Task: estimate the RPBE result for the NiAs-type CuSn (11-22) surface.
Answer: ΔE_S (RPBE) -0.61 eV

Task: estimate the RPBE result for the L11 PtCu (01-12) surface (R-3m).
Answer: ΔE_S (RPBE) -1.25 eV